crystal & space group & case & method & remark & result \\
\hline
Ga$_{2}$LaNi$_{2}$ & No. 139 & on the lattice of LaAg2Ga2 & HSE06 hybrid DFT & - & calculated energy band gap 0.00 eV \\
CNV$_{2}$W$_{2}$ & No. 119 & - & DFT (PBEsol) & - & formation energy -0.45 eV atom⁻¹ \\
CGe$_{3}$Si$_{2}$SnZr & No. 8 & - & DFT (PBEsol) & - & Debye characteristic temperature from elastic data 336.4 K \\
AgAl$_{2}$NaS$_{4}$ & No. 82 & +2% biaxial strain in the (001) plane, other dimensions held & r2SCAN meta-GGA & - & calculated energy band gap 2.77 eV \\
BGa$_{2}$Sb$_{3}$ & No. 44 & - & TPSS & doubtful: it includes the strain energy of another functional's geometry & formation energy 0.12 eV atom⁻¹ \\
Ca$_{4}$Pt & No. 221 & - & HSE06 hybrid DFT & - & formation energy -0.45 eV atom⁻¹ \\
GeSb$_{2}$SiTi$_{2}$ & No. 115 & - & r2SCAN meta-GGA & - & phonon-limited basal-plane resistivity at room temperature 18.84 μΩ cm; c-axis electron-phonon resistivity at room temperature 64.28 μΩ cm; EPC constant λ 0.338; electron mean free path (EMFP) at room temperature 7.401 nm \\
Ba$_{3}$O$_{5}$SeTl$_{2}$ & No. 123 & - & DFT (PBEsol) & - & softest optical mode frequency at q = 0 (negative if unstable) -98.52 1/cm \\
ordered Sn$_{0.5}$Ge$_{0.5}$Se$_{2}$ & No. 82 & - & DFT (PBEsol) & - & average volume per atom 28.6 Å³ per atom \\
LiMgPtSb & F-43m & - & DFT (PBEsol) & - & softest optical mode frequency at q = 0 (negative if unstable) 88.69 1/cm \\
Ca$_{2}$FeO$_{3}$ & No. 71 & - & BEEF-vdW & not the ground state & formation energy -2.30 eV atom⁻¹ \\
α-Sb$_{2}$Te$_{3}$ & - & +0.8% uniaxial strain along [1-100] & rVV10 & - & strain energy 0.316 meV per atom; uniaxial stress (tension positive) 0.376 GPa \\